Computed values

We ran r2SCAN on neutral antisite arsenic on the gallium sublattice (As_{Ga}) (next to 4 As) in Ga5NAs4 (Imm2) (30-atom host supercell) and found that its mean outward NN displacement Δr around the defect is 0.103 Å and its maximum host-atom displacement is 0.257 Å.
We ran r2SCAN on a neutral missing antimony atom (V_{Sb}) (next to 3 Cu) in CuNiSr2Sb2 (P-6m2) (24-atom host supercell) and found that its mean outward NN displacement Δr around the defect is 0.100 Å and its maximum host-atom displacement is 0.100 Å.
We ran r2SCAN on a neutral missing iron atom (V_{Fe}) (site 1 of 3) in PdFe3Ti4 (P4/mmm) (32-atom host supercell) (remark: doubtful) and found that its mean outward NN displacement Δr around the defect is -0.041 Å and its maximum host-atom displacement is 0.041 Å.
We ran r2SCAN on a neutral Te vacancy (next to 3 Ba, 2 Ca and 1 Sn) in Ba2CaSnTe4 (P2/m) (32-atom cell) and found that its mean outward NN displacement Δr around the defect is -0.063 Å and its maximum host-atom displacement is 0.624 Å.
We ran r2SCAN on a neutral missing tellurium atom (V_{Te}) (next to 3 Cu and 1 In) in copper indium telluride (R3m) (28-atom host supercell) and found that its mean outward NN displacement Δr around the defect is 0.205 Å and its maximum host-atom displacement is 1.008 Å.
When a neutral missing tin atom (V_{Sn}) (site 2 of 3) in Sn8IrCa2 (P4/mmm) (33-atom host supercell) is calculated with r2SCAN, the mean outward NN displacement Δr around the defect is -0.062 Å and the maximum host-atom displacement is 0.172 Å.
We ran r2SCAN on a neutral missing phosphorus atom (V_{P}) (site 4 of 5) in GaIn5P5Sb (Pmm2) (24-atom host supercell) and found that its mean outward NN displacement Δr around the defect is -0.099 Å and its maximum host-atom displacement is 0.753 Å.
When a neutral missing rhodium atom (V_{Rh}) in Ni4RhSc (F-43m) (24-atom host supercell) is calculated with r2SCAN, the mean outward NN displacement Δr around the defect is 0.027 Å and the maximum host-atom displacement is 0.065 Å.
We ran r2SCAN on a neutral missing palladium atom (V_{Pd}) (site 4 of 7) in In3Pd13 (Amm2) (32-atom host supercell) and found that its mean outward NN displacement Δr around the defect is -0.029 Å and its maximum host-atom displacement is 0.153 Å.
We ran r2SCAN on neutral antisite hafnium on the zinc sublattice (Hf_{Zn}) in ZnHf4N2 (P21/m) (28-atom host supercell) and found that its mean outward NN displacement Δr around the defect is 0.053 Å and its maximum host-atom displacement is 0.132 Å.
We ran r2SCAN on a neutral missing gallium atom (V_{Ga}) (site 1 of 3) in AlGaAs2 (Pm) (48-atom host supercell) and found that its mean outward NN displacement Δr around the defect is -0.136 Å and its maximum host-atom displacement is 0.148 Å.
When a neutral missing calcium atom (V_{Ca}) in In2CaSr2As4 (P-1) (36-atom host supercell) is calculated with r2SCAN (remark: doubtful: the cell's symmetry or starting geometry may have kept it from a lower structure), the mean outward NN displacement Δr around the defect is -0.214 Å and the maximum host-atom displacement is 1.214 Å.
When a neutral Rh-on-Nb antisite (8-fold site) in Nb6WRh (I4/mmm) (32-atom cell) is calculated with r2SCAN, the mean outward NN displacement Δr around the defect is -0.016 Å and the maximum host-atom displacement is 0.041 Å.
We ran r2SCAN on a neutral missing tin atom (V_{Sn}) (site 1 of 3) in SnSi3 (P3m1) (36-atom host supercell) and found that its mean outward NN displacement Δr around the defect is -0.536 Å and its maximum host-atom displacement is 0.674 Å.
We ran r2SCAN on a neutral missing indium atom (V_{In}) (site 3 of 3) in SnIn3Au2 (P-4m2) (24-atom host supercell) and found that its mean outward NN displacement Δr around the defect is 0.038 Å and its maximum host-atom displacement is 0.160 Å.
When a neutral missing fluorine atom (V_{F}) (site 2 of 3) in ZnMn3F8 (C222) (36-atom host supercell) is calculated with HSE06 (remark: not the ground state), the mean outward NN displacement Δr around the defect is -0.068 Å and the maximum host-atom displacement is 0.108 Å.